First-principles data

| Crystal | System | Functional | Remark | Result |
|---|---|---|---|---|
| bond-breaking step MoO2Cl2* → MoOCl2* + O* on aluminum-precovered molybdenum (321), 5.4 Al nm⁻² | 1.11 nm² cell | r2SCAN+rVV10//rev-vdW-DF2 | the same calculation in rev-vdW-DF2 missed its lab check on clean surfaces' barriers | transition-state energy referenced to the vapour-phase reactant -5.15 eV; ΔETS relative to the clean surface (gas-phase reference for both) 1.42 eV |
| the reaction Ru(Me-amd)2(CO)2* → Ru(CH3NC(CH3)NCH2)(Me-amd)(CO)2* + H* on Ru(0001) precovered with 4.4 C2H5 per nm² | 1.59 nm² cell, Me-amd: N,N'-dimethylacetamidinate | RPBE//rev-vdW-DF2 | the layer rearranges into a higher form than its reference, and a lower one may exist; the search may have missed a lower arrangement of the layer | transition-state energy referenced to the vapour-phase reactant 3.21 eV |
| RhH(CO)4(ads) → Rh(CO)4(ads) + H(ads) on Rh(111) at a NH precoverage of 6.0 nm⁻² | 1.01 nm² cell | r2SCAN+rVV10//rev-vdW-DF2 | the same calculation in rev-vdW-DF2 missed its lab check on clean surfaces' barriers; the layer rearranges into a higher form than its reference, and a lower one may exist; the slab's lower magnetic state isn't used; the top lies below the separated reactants or products | transition-state energy referenced to the vapour-phase reactant -3.62 eV |
| reaction Ir(MeCp)(cod)* → Ir(cyclo[C(CH2)CHCHCHCH])(cod)* + H* on Ir(211) precovered with 5.5 H per nm² | 1.82 nm² cell, cod: 1,5-cyclooctadiene | r2SCAN+rVV10//rev-vdW-DF2 | the same calculation in rev-vdW-DF2 missed its lab check on clean surfaces' barriers; the barrier may be far too high, as the path may not begin at the reactant's lowest pose; any barrier to entering the layer is left out | transition-state energy referenced to the vapour-phase reactant -3.03 eV |